DFT results

formula; symmetry; functional; volume [Å³ per atom]
orthorhombic La10Cu7O22; Cmmm, no. 65; r²SCAN+U+rVV10; 13.8